Calculated properties

crystal  symmetry  system  functional  remark  energy of formation [eV]
tetragonal La2Rh2Au  P4/mbm, No. 127  neutral La-on-Au antisite defect (La_{Au}), 30-atom cell, μ_i = μ_i(pure element)  PBEsol  -  0.7
tetragonal Nb2AlSb3  P-4m2, No. 115  neutral Sb self-interstitial (Sb_{i}), 24-atom cell, μ_i = μ_i(pure element)  BLYP  doubtful: it includes the strain energy of another functional's geometry  7.8